First-principles data

baddeleyite-type hafnium oxide, calcium dopant on a hafnium site neighboring a niobium dopant on a hafnium site, charge -2, spin 1/2, about C1 symmetry, nucleus: Hf with 7 O at 2.06 to 2.26 Å, 3.44 Å from the atom with the most spin | hybrid DFT (HSE06) (remark: hardly checked against measurements for such a metal; the isotropic part lacks core polarization) | principal component of A(¹⁷⁷Hf) with the smallest absolute value: 7.58 MHz | ¹⁷⁷Hf A-tensor eigenvalue of intermediate magnitude: 7.95 MHz | ¹⁷⁷Hf principal hyperfine coupling constant (largest in magnitude): 8.24 MHz